Q: What does r2SCAN meta-GGA give for Ag4Zn8Ge [Pmm2]?
A: The permittivity at 633 nm (ε1) is -20 and the permittivity at 633 nm (ε2) is 20.